We ran hybrid DFT (HSE06) on a substitutional Ta impurity at the Al site (Ta_Al) in α-Al2O3 (R-3c, no. 167) (charge 0, spin 1, about C3 symmetry, nucleus: Al with 6 O at 1.84 to 2.00 Å, 3.5 Å from the atom with the most spin, mean of 3 alike) and found that its quadrupole coupling constant CQ(²⁷Al) is -5.07 MHz, its electric field gradient asymmetry parameter is 0.39, its spin density integrated over the atom's Voronoi cell is 0.004 electrons, its PAW-sphere s spin population of the atom is 0.002 electrons, its p-projected spin magnetization within the atom's PAW sphere is 0.002 electrons and its d-projected spin magnetization within the atom's PAW sphere is 0.001 electrons.

We ran hybrid DFT (HSE06) on the Ti-Hf pair (Ti_Al–Hf_Al) in wurtzite AlN (charge 0, spin 1, about C1 symmetry, nucleus: Al with 4 N at 1.86 to 1.91 Å, 3.2 Å from the atom with the most spin) and found that its quadrupole coupling constant CQ(²⁷Al) is 3.18 MHz, its electric field gradient asymmetry parameter is 0.83, its spin density integrated over the atom's Voronoi cell is 0.009 electrons, its PAW-sphere s spin population of the atom is 0.002 electrons, its p-projected spin magnetization within the atom's PAW sphere is 0.003 electrons and its d-projected spin magnetization within the atom's PAW sphere is 0.001 electrons.